Relaxed structures from a DFT study of the reaction S-S + H2O → S-OH + H-S of one molecule with one S-S bond in amorphous GeS2

They can include metastable forms, forms that only their symmetry keeps from distorting, and reference structures, such as a clean host or a free molecule. Many lattices were held, and may come from another functional. Learned potentials proposed many of the starting structures, and made any amorphous part.

A cell of the film with the gas or its products, at a minimum along the reaction's path (34 Ge, 2 H, 1 O and 68 S atoms), relaxed in r2SCAN+rVV10:
105
Lattice="13.929 0.1517 0.3745 0.147 13.489 0.2666 0.3714 0.2651 14.7419" pbc="T T T"
S 8.312 0.284 0.395
Ge 8.784 6.121 0.574
Ge 6.352 1.117 0.767
S 1.384 10.662 1.013
S 12.06 1.958 1.062
S 3.147 2.644 1.082
S 10.063 7.613 1.639
S 4.732 5.643 1.803
Ge 2.688 6.534 1.876
S 13.181 8.214 2.223
S 8.324 4.826 2.345
S 1.095 0.567 2.709
Ge 0.935 9.258 2.678
S 1.306 5.023 2.759
Ge 12.822 0.881 2.87
S 6.004 1.679 2.915
S 11.88 4.836 2.943
S 11.869 12.439 2.876
Ge 10.007 6.011 3.205
S 2.832 8.243 3.294
Ge 13.392 6.363 3.437
S 7.259 8.691 3.446
H 8.135 2.64 4.168
S 4.925 11.565 4.234
S 10.729 9.628 4.331
S 8.211 12.29 4.317
Ge 6.245 13.355 4.441
S 6.057 7.381 4.476
S 0.461 10.415 4.542
S 3.129 2.837 4.559
Ge 6.891 10.535 4.646
Ge 1.401 1.453 4.735
Ge 12.273 11.186 4.667
S 12.022 1.63 4.841
O 8.362 3.087 4.998
H 7.501 3.371 5.345
S 9.65 6.53 5.345
S 13.51 2.839 5.562
S 13.337 7.011 5.57
Ge 11.334 7.957 5.655
S 5.849 0.871 6.169
S 5.451 4.585 6.229
S 2.167 13.149 6.182
Ge 3.422 3.683 6.591
S 11.722 12.232 6.584
Ge 6.261 7.94 6.666
S 7.262 9.906 6.766
S 1.951 5.334 6.914
Ge 3.84 0.356 7.001
S 4.132 8.417 7.224
S 11.304 8.431 7.831
S 9.658 3.735 7.88
S 7.48 6.709 8.103
Ge 11.647 10.601 8.09
S 3.247 2.159 8.208
Ge 3.122 6.73 8.229
Ge 6.111 4.975 8.328
S 4.53 11.962 8.305
S 8.43 0.258 9.045
S 13.755 10.651 9.105
S 12.021 0.585 9.395
Ge 8.577 2.446 9.351
S 12.759 4.297 9.399
S 1.508 7.753 9.412
S 6.478 3.156 9.55
S 4.393 5.547 9.605
S 10.17 10.821 9.697
Ge 10.592 4.434 9.789
Ge 13.779 12.675 9.788
Ge 3.199 11.615 10.05
S 9.877 6.436 10.437
S 1.629 13.27 10.358
S 1.741 4.369 10.523
Ge 10.311 12.917 10.477
Ge 2.602 9.267 10.646
S 4.607 8.468 11.06
S 9.787 2.858 11.168
Ge 13.533 4.433 11.492
S 7.528 9.911 11.721
S 4.503 12.135 11.806
S 3.79 2.036 12.186
Ge 5.387 10.139 12.301
S 12.906 2.465 12.393
S 13.094 6.441 12.36
Ge 10.872 6.603 12.434
Ge 2.726 3.975 12.46
S 1.414 9.817 12.476
S 10.518 12.908 12.622
S 4.341 5.396 13.002
S 10.687 8.738 13.022
Ge 8.233 12.694 13.501
Ge 8.556 9.206 13.601
S 10.216 5.053 13.892
S 1.14 4.199 14.031
S 1.43 0.407 14.157
Ge 3.491 1.32 14.263
Ge 14.068 2.38 14.301
S 7.452 7.377 14.292
Ge 2.682 9.483 14.308
S 6.834 3.381 14.475
S 4.897 9.835 14.45
S 2.194 7.355 14.646
Ge 4.906 4.375 14.916
S 8.649 10.862 14.998
S 5.262 13.404 15.085

A cell of the film with the gas or its products, at a minimum along the reaction's path (34 Ge, 2 H, 1 O and 68 S atoms), relaxed in r2SCAN+rVV10:
105
Lattice="13.929 0.1517 0.3745 0.147 13.489 0.2666 0.3714 0.2651 14.7419" pbc="T T T"
S 8.285 0.568 0.313
Ge 8.734 6.411 0.481
Ge 6.33 1.407 0.698
S 1.321 10.927 0.92
S 12.041 2.231 0.976
S 3.12 2.925 0.991
S 10.022 7.899 1.545
S 4.688 5.923 1.711
Ge 2.639 6.799 1.777
S 13.132 8.476 2.141
S 8.266 5.124 2.256
S 1.079 0.84 2.622
Ge 0.891 9.521 2.587
S 1.255 5.284 2.659
Ge 12.812 1.144 2.768
S 6.009 1.987 2.847
S 11.842 12.71 2.8
S 11.813 5.109 2.864
Ge 9.949 6.306 3.119
S 2.789 8.507 3.195
Ge 13.344 6.624 3.352
S 7.236 8.998 3.362
Ge 6.083 0.172 4.11
H 8.098 2.954 4.114
S 4.913 11.872 4.146
S 10.698 9.907 4.258
S 8.198 12.595 4.257
S 6.017 7.694 4.381
S 3.105 3.121 4.463
S 0.437 10.676 4.457
Ge 1.385 1.736 4.647
H 9.554 2.956 4.632
Ge 6.875 10.839 4.569
Ge 12.253 11.454 4.591
S 12.023 1.869 4.762
O 8.661 3.275 4.838
S 9.6 6.82 5.261
S 13.484 3.114 5.478
S 13.295 7.268 5.486
Ge 11.299 8.228 5.575
S 5.824 1.17 6.101
S 5.452 4.83 6.119
S 2.142 13.437 6.099
Ge 3.414 3.981 6.493
S 11.718 12.496 6.514
Ge 6.222 8.236 6.575
S 7.227 10.201 6.688
S 1.928 5.623 6.804
Ge 3.813 0.652 6.922
S 4.092 8.713 7.127
S 9.609 4.032 7.789
S 11.281 8.695 7.754
S 7.436 7.004 8.012
Ge 11.605 10.867 8.02
S 3.209 2.457 8.114
Ge 3.089 7.019 8.125
Ge 6.077 5.256 8.211
S 4.496 12.26 8.235
S 8.374 0.551 8.938
S 13.685 10.913 9.088
S 11.964 0.859 9.304
Ge 8.527 2.738 9.258
S 12.731 4.568 9.306
S 1.472 8.033 9.315
S 6.444 3.469 9.485
S 4.361 5.836 9.496
S 10.085 11.103 9.583
Ge 10.563 4.705 9.694
Ge 13.72 12.95 9.729
Ge 3.15 11.903 9.967
S 9.843 6.707 10.343
S 1.579 13.562 10.267
S 1.711 4.65 10.429
Ge 10.243 13.196 10.373
Ge 2.561 9.549 10.551
S 4.567 8.755 10.968
S 9.756 3.128 11.069
Ge 13.502 4.705 11.399
S 7.48 10.206 11.638
S 4.443 12.417 11.734
S 3.764 2.31 12.095
Ge 5.337 10.423 12.219
S 12.877 2.735 12.303
S 13.053 6.71 12.271
Ge 10.83 6.88 12.341
Ge 2.701 4.251 12.363
S 1.363 10.087 12.381
S 10.46 13.179 12.516
S 4.313 5.675 12.907
S 10.645 9.019 12.922
Ge 8.185 12.98 13.424
Ge 8.516 9.494 13.512
S 10.164 5.337 13.804
S 1.114 4.474 13.934
S 1.408 0.682 14.069
Ge 3.469 1.599 14.176
Ge 14.047 2.654 14.206
S 7.405 7.67 14.202
Ge 2.627 9.753 14.214
S 6.806 3.661 14.386
S 4.842 10.109 14.366
S 2.142 7.623 14.549
Ge 4.878 4.655 14.823
S 8.617 11.147 14.913
S 5.238 13.69 15.022

A cell of the film with the gas or its products, at a minimum along the reaction's path (34 Ge, 2 H, 1 O and 68 S atoms), relaxed in r2SCAN+rVV10:
105
Lattice="13.929 0.1517 0.3745 0.147 13.489 0.2666 0.3714 0.2651 14.7419" pbc="T T T"
S 8.346 0.51 0.264
Ge 8.825 6.316 0.434
Ge 6.395 1.337 0.703
S 1.284 10.868 0.896
S 12.118 2.174 1.004
S 3.18 2.88 1.01
S 10.156 7.788 1.458
S 4.786 5.895 1.689
Ge 2.741 6.768 1.798
S 8.483 4.948 2.179
S 13.228 8.374 2.203
S 1.198 0.804 2.627
Ge 0.952 9.49 2.601
Ge 12.922 1.111 2.805
S 1.432 5.259 2.794
S 7.124 9.077 2.817
S 11.941 12.684 2.809
S 6.084 1.884 2.857
S 11.994 5.027 2.901
Ge 10.116 6.206 3.03
S 2.895 8.538 3.146
Ge 13.488 6.556 3.443
H 7.708 8.246 3.705
S 4.93 11.735 3.896
S 10.78 9.849 4.21
S 8.203 12.445 4.19
Ge 6.865 10.652 4.309
Ge 6.243 13.496 4.291
O 6.603 6.219 4.367
S 0.493 10.621 4.479
S 3.296 2.997 4.558
Ge 12.313 11.408 4.587
Ge 1.522 1.652 4.672
S 12.16 1.844 4.8
H 6.615 5.354 4.836
S 5.277 7.016 4.935
S 9.642 6.798 5.139
S 13.648 3.06 5.507
S 13.345 7.21 5.574
Ge 11.349 8.182 5.555
S 5.881 0.785 6.119
S 2.183 13.3 6.088
S 7.259 9.98 6.412
S 11.759 12.442 6.503
Ge 3.601 3.785 6.628
S 5.824 4.121 6.553
S 2.189 5.534 6.695
Ge 6.031 8.153 6.675
Ge 3.837 0.467 6.951
S 3.984 8.82 7.315
S 11.185 8.651 7.724
S 9.514 3.881 7.878
Ge 11.543 10.816 8.002
S 7.389 7.032 8.072
S 3.223 2.247 8.193
Ge 3.07 6.991 8.155
S 4.493 12.106 8.317
Ge 6.163 5.22 8.465
S 8.219 0.562 9.142
S 11.917 0.781 9.239
S 13.57 10.797 9.159
S 12.793 4.471 9.271
S 1.408 7.891 9.373
Ge 8.489 2.724 9.511
S 4.316 5.792 9.536
S 9.934 11.106 9.464
Ge 10.631 4.596 9.686
Ge 13.65 12.852 9.744
Ge 3.091 11.779 10.009
S 6.634 3.792 10.102
S 9.89 6.602 10.276
S 1.517 13.445 10.28
S 1.743 4.544 10.434
Ge 10.197 13.148 10.361
Ge 2.498 9.428 10.593
S 4.511 8.654 11.025
S 9.965 3.022 11.138
Ge 13.534 4.6 11.388
S 7.432 10.104 11.621
S 4.353 12.31 11.794
S 3.803 2.244 12.114
S 13.079 6.612 12.247
Ge 5.302 10.334 12.247
S 12.951 2.625 12.31
Ge 10.855 6.802 12.279
Ge 2.742 4.185 12.378
S 1.313 9.965 12.426
S 10.52 13.065 12.486
S 10.653 8.945 12.835
S 4.355 5.613 12.912
Ge 8.238 12.931 13.373
Ge 8.534 9.426 13.474
S 10.172 5.246 13.711
S 1.155 4.416 13.947
S 1.475 0.621 14.103
Ge 3.532 1.544 14.202
Ge 14.11 2.585 14.225
S 7.461 7.598 14.225
Ge 2.62 9.669 14.235
S 6.86 3.596 14.391
S 4.838 10.025 14.399
S 2.182 7.532 14.584
Ge 4.938 4.6 14.829
S 8.675 11.102 14.841
S 5.298 13.627 15.016

A cell of the film after the reaction (34 Ge, 2 H, 1 O and 68 S atoms), relaxed in r2SCAN+rVV10:
105
Lattice="13.929 0.1517 0.3745 0.147 13.489 0.2666 0.3714 0.2651 14.7419" pbc="T T T"
S 8.337 0.504 0.278
Ge 8.821 6.33 0.422
Ge 6.377 1.315 0.712
S 1.266 10.856 0.902
S 12.105 2.168 1.004
S 3.167 2.864 1.012
S 10.242 7.75 1.392
S 4.761 5.872 1.687
Ge 2.721 6.752 1.797
H 6.499 9.54 2.033
S 8.444 5.009 2.193
S 13.229 8.354 2.204
S 1.183 0.807 2.64
Ge 0.945 9.478 2.608
Ge 12.911 1.113 2.808
S 1.422 5.242 2.801
S 11.942 12.681 2.806
S 6.05 1.86 2.863
S 11.983 5.005 2.922
Ge 10.128 6.219 3.018
S 7.361 9.062 2.95
S 2.889 8.523 3.142
Ge 13.479 6.538 3.452
H 6.948 6.812 3.615
S 4.957 11.688 3.952
S 10.785 9.853 4.196
S 8.22 12.466 4.249
O 6.546 6.248 4.31
Ge 6.242 13.491 4.32
Ge 6.908 10.664 4.403
S 0.491 10.61 4.484
S 3.27 2.99 4.577
Ge 12.315 11.411 4.586
Ge 1.504 1.646 4.691
S 12.136 1.839 4.8
S 5.27 7.082 4.918
S 9.625 6.817 5.116
S 13.623 3.045 5.528
Ge 11.336 8.184 5.544
S 13.33 7.204 5.577
S 5.863 0.807 6.131
S 2.175 13.287 6.095
S 5.775 4.211 6.492
S 7.286 9.979 6.491
S 11.758 12.442 6.503
Ge 3.596 3.778 6.647
S 2.156 5.509 6.73
Ge 6.048 8.139 6.689
Ge 3.824 0.459 6.964
S 3.988 8.79 7.324
S 11.174 8.651 7.714
S 9.523 3.859 7.847
Ge 11.549 10.811 7.999
S 7.38 7.006 8.091
S 3.216 2.229 8.211
Ge 3.065 6.965 8.168
S 4.478 12.081 8.306
Ge 6.136 5.191 8.441
S 8.234 0.542 9.117
S 13.581 10.787 9.142
S 11.927 0.775 9.235
S 12.802 4.457 9.264
S 1.404 7.876 9.386
Ge 8.488 2.708 9.479
S 9.954 11.096 9.478
S 4.316 5.781 9.556
Ge 10.636 4.577 9.651
Ge 13.655 12.839 9.734
Ge 3.086 11.757 10.004
S 6.622 3.748 10.067
S 9.898 6.588 10.23
S 1.518 13.427 10.279
S 1.73 4.537 10.437
Ge 10.207 13.147 10.357
Ge 2.494 9.409 10.602
S 4.507 8.639 11.043
S 9.966 3.011 11.109
Ge 13.521 4.571 11.389
S 7.423 10.108 11.624
S 4.348 12.304 11.787
S 3.789 2.226 12.115
Ge 5.292 10.332 12.248
S 12.946 2.592 12.305
S 13.039 6.56 12.288
Ge 10.817 6.768 12.251
Ge 2.731 4.168 12.376
S 1.305 9.962 12.428
S 10.522 13.08 12.484
S 10.636 8.914 12.813
S 4.346 5.594 12.909
Ge 8.242 12.948 13.368
Ge 8.535 9.438 13.47
S 10.031 5.228 13.648
S 1.146 4.396 13.947
S 1.461 0.604 14.111
Ge 3.517 1.529 14.203
Ge 14.097 2.567 14.223
Ge 2.6 9.658 14.241
S 7.433 7.672 14.328
S 6.848 3.575 14.401
S 4.817 10.029 14.402
S 2.172 7.518 14.578
Ge 4.925 4.579 14.823
S 8.714 11.117 14.826
S 5.284 13.608 15.012

A cell of the film after the gas was taken out (34 Ge and 68 S atoms), relaxed in r2SCAN+rVV10:
102
Lattice="13.929 0.1517 0.3745 0.147 13.489 0.2666 0.3714 0.2651 14.7419" pbc="T T T"
S 8.318 0.285 0.394
Ge 8.781 6.127 0.573
Ge 6.362 1.122 0.786
S 1.382 10.668 1.011
S 12.068 1.962 1.06
S 3.151 2.649 1.078
S 10.066 7.639 1.608
S 4.736 5.648 1.799
Ge 2.694 6.538 1.873
S 13.185 8.22 2.226
S 8.34 4.84 2.358
S 1.099 0.565 2.706
Ge 0.94 9.266 2.678
S 1.313 5.026 2.758
Ge 12.828 0.881 2.864
S 6.029 1.689 2.928
S 11.881 4.856 2.934
S 11.869 12.441 2.877
Ge 10.021 6.054 3.184
S 2.835 8.248 3.291
Ge 13.403 6.37 3.438
S 7.244 8.683 3.441
S 4.919 11.559 4.226
S 10.734 9.63 4.333
S 8.203 12.277 4.304
Ge 6.239 13.354 4.429
S 6.051 7.366 4.475
S 0.465 10.419 4.545
S 3.135 2.836 4.557
Ge 6.88 10.527 4.642
Ge 1.41 1.452 4.732
Ge 12.278 11.191 4.668
S 12.034 1.626 4.841
S 9.647 6.554 5.327
S 13.518 2.839 5.561
S 13.342 7.008 5.573
Ge 11.345 7.963 5.659
S 5.848 0.857 6.164
S 5.472 4.543 6.228
S 2.169 13.148 6.18
Ge 3.433 3.684 6.589
S 11.721 12.231 6.587
Ge 6.255 7.927 6.664
S 7.256 9.894 6.761
S 1.951 5.328 6.915
Ge 3.842 0.356 7.002
S 4.128 8.414 7.223
S 11.305 8.431 7.835
S 9.633 3.711 7.901
S 7.471 6.698 8.104
Ge 11.646 10.602 8.095
S 3.241 2.157 8.205
Ge 3.118 6.728 8.228
Ge 6.1 4.961 8.322
S 4.526 11.96 8.306
S 8.414 0.251 9.073
S 13.753 10.653 9.11
S 12.012 0.583 9.393
Ge 8.551 2.438 9.39
S 12.754 4.286 9.398
S 1.504 7.753 9.411
S 6.462 3.163 9.585
S 4.391 5.55 9.607
S 10.165 10.82 9.698
Ge 10.59 4.421 9.798
Ge 13.776 12.678 9.789
Ge 3.194 11.617 10.05
S 9.871 6.425 10.433
S 1.625 13.274 10.359
S 1.742 4.37 10.519
Ge 10.309 12.912 10.486
Ge 2.596 9.269 10.644
S 4.601 8.472 11.061
S 9.786 2.854 11.186
Ge 13.535 4.428 11.49
S 7.521 9.909 11.718
S 4.497 12.14 11.806
S 3.796 2.037 12.182
Ge 5.381 10.144 12.3
S 12.909 2.462 12.394
S 13.089 6.437 12.352
Ge 10.867 6.598 12.431
Ge 2.734 3.977 12.455
S 1.408 9.818 12.475
S 10.523 12.904 12.629
S 4.346 5.398 13
S 10.678 8.735 13.01
Ge 8.235 12.697 13.507
Ge 8.549 9.205 13.598
S 10.211 5.054 13.896
S 1.145 4.204 14.023
S 1.441 0.411 14.155
Ge 3.504 1.323 14.262
Ge 14.078 2.382 14.299
S 7.445 7.376 14.294
Ge 2.677 9.487 14.306
S 4.893 9.841 14.449
S 6.841 3.38 14.478
S 2.195 7.358 14.645
Ge 4.914 4.376 14.914
S 8.648 10.859 14.997
S 5.275 13.41 15.085

A cell of the film with the gas or its products, at a minimum along the reaction's path (34 Ge, 2 H, 1 O and 68 S atoms), relaxed in r2SCAN+rVV10:
105
Lattice="13.929 0.1517 0.3745 0.147 13.489 0.2666 0.3714 0.2651 14.7419" pbc="T T T"
S 8.23 0.374 0.368
Ge 8.727 6.331 0.492
Ge 6.277 1.231 0.748
S 11.902 2.125 0.922
S 3.065 2.76 1.058
S 1.862 10.859 1.174
H 5.652 8.561 1.327
S 9.996 7.857 1.529
O 4.798 8.691 1.776
S 4.775 5.652 1.882
Ge 2.83 6.755 1.964
S 13.25 8.508 2.058
S 8.329 5.03 2.279
H 4.904 9.458 2.361
S 1.282 5.208 2.493
S 0.918 0.923 2.621
S 11.909 5.109 2.673
Ge 0.997 9.441 2.667
Ge 12.649 1.127 2.777
S 11.789 12.633 2.785
S 5.919 1.777 2.898
Ge 10.034 6.233 3.068
Ge 13.432 6.609 3.227
S 2.585 8.217 3.637
S 7.457 8.881 3.667
S 10.737 9.785 4.226
S 4.955 11.595 4.254
Ge 6.166 13.478 4.439
S 6.087 7.625 4.535
S 0.441 10.672 4.463
S 8.192 12.516 4.511
S 2.963 3.11 4.551
Ge 12.246 11.382 4.561
Ge 1.166 1.817 4.654
S 11.819 1.901 4.731
Ge 6.956 10.709 4.842
S 9.726 6.647 5.24
S 13.258 3.188 5.426
S 13.377 7.192 5.385
Ge 11.38 8.117 5.538
S 5.603 1.007 6.128
S 1.798 13.493 6.112
S 5.357 4.683 6.242
S 11.647 12.406 6.474
Ge 3.318 3.83 6.623
Ge 6.218 8.078 6.748
Ge 3.571 0.485 6.88
S 1.848 5.468 7.028
S 7.19 10.06 6.97
S 4.046 8.473 7.174
S 11.373 8.59 7.714
S 9.577 3.826 7.829
S 3.919 11.859 7.838
Ge 11.685 10.77 7.971
S 7.439 6.784 8.109
S 3.139 2.25 8.206
Ge 6.037 5.068 8.323
Ge 3.062 6.854 8.308
S 13.81 10.851 8.916
S 8.39 0.363 8.989
S 11.985 0.737 9.298
Ge 8.507 2.549 9.326
S 12.722 4.415 9.312
S 6.411 3.248 9.549
S 1.486 7.915 9.515
S 10.238 10.947 9.613
Ge 10.557 4.539 9.714
S 4.375 5.685 9.656
Ge 13.773 12.854 9.664
Ge 3.123 11.756 9.888
S 9.855 6.556 10.333
Ge 10.3 13.043 10.394
S 1.572 13.389 10.361
S 1.708 4.502 10.486
Ge 2.623 9.459 10.671
S 4.665 8.689 10.923
S 9.756 2.979 11.111
S 4.761 12.456 11.245
Ge 13.492 4.544 11.41
S 7.656 10.088 11.475
Ge 5.51 10.468 11.939
S 3.685 2.141 12.158
S 12.869 2.571 12.291
S 13.043 6.54 12.301
Ge 10.827 6.729 12.339
Ge 2.658 4.093 12.443
S 10.472 13.061 12.544
S 1.568 10.075 12.557
S 10.659 8.866 12.917
S 4.285 5.497 13.004
Ge 8.523 9.373 13.43
Ge 8.182 12.868 13.412
S 10.108 5.224 13.813
S 1.059 4.322 13.99
S 5.125 10.322 14.099
S 1.324 0.529 14.15
Ge 3.396 1.44 14.239
Ge 13.979 2.51 14.232
S 7.376 7.585 14.214
Ge 2.972 9.751 14.304
S 6.776 3.492 14.463
S 2.488 7.647 14.696
Ge 4.849 4.479 14.927
S 8.602 11.008 14.853
S 5.192 13.54 15.026

A cell of the film with the gas or its products, at a minimum along the reaction's path (34 Ge, 2 H, 1 O and 68 S atoms), relaxed in r2SCAN+rVV10:
105
Lattice="13.929 0.1517 0.3745 0.147 13.489 0.2666 0.3714 0.2651 14.7419" pbc="T T T"
S 8.255 0.41 0.328
Ge 8.733 6.264 0.535
Ge 6.247 1.126 0.762
S 11.977 2.098 1.011
S 3.046 2.748 1.027
S 1.386 10.793 0.988
H 6.96 11.178 1.409
S 10.015 7.774 1.574
S 4.681 5.739 1.755
Ge 2.647 6.64 1.829
H 5.467 11.089 1.838
O 6.306 11.522 2.057
S 13.149 8.363 2.176
S 8.277 4.981 2.317
Ge 0.914 9.383 2.643
S 1.004 0.697 2.69
S 1.243 5.139 2.694
Ge 12.737 1.014 2.815
S 11.809 12.556 2.82
S 5.856 1.67 2.897
S 11.816 4.995 2.876
Ge 9.958 6.19 3.151
S 2.802 8.346 3.252
Ge 13.347 6.501 3.376
S 7.085 8.793 3.468
S 10.689 9.752 4.296
S 3.015 2.978 4.541
S 6.033 7.368 4.522
S 0.429 10.545 4.498
S 8.095 12.376 4.507
Ge 6.112 13.408 4.504
Ge 12.239 11.31 4.608
S 4.755 11.626 4.622
Ge 1.289 1.596 4.716
Ge 6.765 10.611 4.732
S 11.914 1.766 4.778
S 9.603 6.686 5.297
S 13.39 2.982 5.51
S 13.304 7.129 5.515
Ge 11.311 8.088 5.618
S 5.704 1.075 6.155
S 5.381 4.656 6.227
S 2.035 13.309 6.197
S 11.701 12.357 6.528
Ge 3.332 3.816 6.575
Ge 6.218 7.982 6.694
S 7.27 9.906 6.806
S 1.876 5.482 6.893
Ge 3.729 0.51 7.005
S 4.098 8.526 7.237
S 9.547 3.783 7.819
S 11.31 8.554 7.796
Ge 11.641 10.728 8.038
S 7.415 6.741 8.127
S 3.114 2.307 8.204
Ge 3.057 6.851 8.222
Ge 6.014 5.036 8.326
S 4.423 12.095 8.276
S 8.356 0.346 8.993
S 13.746 10.799 9.047
S 11.975 0.726 9.27
Ge 8.471 2.53 9.328
S 12.699 4.374 9.305
S 1.44 7.88 9.398
S 6.381 3.233 9.575
S 4.315 5.66 9.605
S 10.162 10.95 9.645
Ge 10.534 4.495 9.699
Ge 13.745 12.829 9.712
Ge 3.127 11.748 10.035
S 9.815 6.495 10.344
Ge 10.281 13.059 10.385
S 1.56 13.404 10.36
S 1.67 4.502 10.46
Ge 2.537 9.399 10.618
S 4.542 8.589 11.019
S 9.738 2.945 11.105
Ge 13.464 4.509 11.406
S 7.477 10.032 11.659
S 4.445 12.253 11.789
S 3.673 2.154 12.106
Ge 5.336 10.255 12.248
S 12.837 2.552 12.322
S 13.011 6.501 12.288
Ge 10.796 6.652 12.345
Ge 2.648 4.104 12.404
S 1.352 9.948 12.453
S 10.509 13.115 12.528
S 10.655 8.793 12.886
S 4.289 5.488 12.969
Ge 8.256 12.833 13.422
Ge 8.559 9.305 13.496
S 10.095 5.156 13.84
S 1.055 4.32 13.968
S 1.335 0.527 14.116
Ge 3.394 1.446 14.188
Ge 13.985 2.5 14.242
S 7.398 7.557 14.286
Ge 2.622 9.593 14.27
S 4.854 9.882 14.389
S 6.758 3.421 14.496
S 2.141 7.467 14.603
S 8.929 10.989 14.825
Ge 4.845 4.45 14.884
S 5.131 13.498 14.969

A cell of the film with the gas or its products, at a minimum along the reaction's path (34 Ge, 2 H, 1 O and 68 S atoms), relaxed in r2SCAN+rVV10:
105
Lattice="13.929 0.1517 0.3745 0.147 13.489 0.2666 0.3714 0.2651 14.7419" pbc="T T T"
S 8.194 0.326 0.365
Ge 8.708 6.278 0.405
Ge 6.279 1.254 0.771
S 1.318 10.795 0.938
S 11.992 2.116 0.979
S 3.08 2.805 1.006
S 10.06 7.762 1.387
H 6.609 9.881 1.441
S 4.686 5.792 1.682
Ge 2.631 6.649 1.78
S 8.264 5.033 2.213
S 13.138 8.347 2.158
O 6.535 9.302 2.237
S 1.049 0.764 2.628
Ge 0.894 9.392 2.604
S 1.247 5.138 2.667
Ge 12.778 1.05 2.783
S 11.797 5.007 2.843
S 11.86 12.589 2.797
S 6.028 1.922 2.897
Ge 9.951 6.242 3.032
S 7.942 9.511 3.089
S 2.775 8.352 3.207
Ge 13.344 6.489 3.361
H 5.731 8.283 3.916
S 5.242 11.763 3.982
Ge 6.161 0.158 4.223
S 10.736 9.794 4.259
S 3.091 2.995 4.52
S 0.447 10.541 4.475
S 5.864 7.117 4.582
Ge 12.277 11.357 4.595
Ge 1.343 1.637 4.665
Ge 7.229 10.916 4.653
S 11.974 1.782 4.762
S 8.364 12.838 4.807
S 9.562 6.764 5.173
S 13.443 3.016 5.48
S 13.285 7.121 5.501
Ge 11.301 8.1 5.576
S 2.045 13.305 6.098
S 5.694 1.021 6.232
S 5.53 4.457 6.306
Ge 6.112 8.107 6.548
S 11.752 12.388 6.521
Ge 3.406 3.83 6.567
S 1.999 5.566 6.715
S 7.256 10.018 6.709
Ge 3.664 0.525 6.982
S 4.058 8.732 7.249
S 9.483 3.802 7.816
S 11.245 8.57 7.752
S 7.342 6.924 8.016
Ge 11.55 10.747 8.014
Ge 3.049 6.97 8.112
S 3.04 2.324 8.177
Ge 6.032 5.159 8.343
S 4.366 12.131 8.277
S 8.192 0.438 9.034
S 13.572 10.779 9.175
S 11.844 0.732 9.273
S 12.7 4.384 9.267
S 1.381 7.908 9.299
Ge 8.407 2.612 9.385
S 4.257 5.761 9.521
S 9.946 11.003 9.489
Ge 10.533 4.509 9.662
S 6.43 3.523 9.805
Ge 13.602 12.832 9.764
Ge 3.023 11.769 10.002
S 9.801 6.516 10.262
S 1.459 13.436 10.312
S 1.668 4.525 10.431
Ge 10.127 13.066 10.351
Ge 2.44 9.413 10.573
S 4.443 8.615 10.99
S 9.786 2.954 11.093
Ge 13.458 4.536 11.373
S 7.37 10.068 11.515
S 4.324 12.284 11.766
S 3.697 2.152 12.114
S 12.994 6.546 12.227
Ge 5.251 10.296 12.188
S 12.851 2.569 12.293
Ge 10.773 6.708 12.262
Ge 2.655 4.107 12.368
S 1.264 9.931 12.421
S 10.371 13.027 12.493
S 10.584 8.864 12.784
S 4.283 5.517 12.898
Ge 8.453 9.328 13.345
Ge 8.088 12.899 13.368
S 10.092 5.176 13.728
S 1.064 4.339 13.932
S 1.353 0.546 14.102
S 7.372 7.513 14.097
Ge 3.415 1.461 14.207
Ge 14 2.517 14.213
Ge 2.579 9.607 14.22
S 4.801 9.961 14.34
S 6.768 3.474 14.387
S 2.12 7.474 14.557
S 8.559 10.992 14.745
Ge 4.854 4.501 14.815
S 5.167 13.552 15.09
